BaMgF4 (barium magnesium tetrafluoride) [Cmcm, No. 63], (010) surface, t_film = 14.4 Å
functional: r2SCAN
ionization energy: 8.7 eV

YAgS2, (001)-oriented film, slab thickness of about 12 Å, indexed in the ordered cell, S atoms nearest the surface replaced with Te
functional: OFR2
ionization energy: 5.6 eV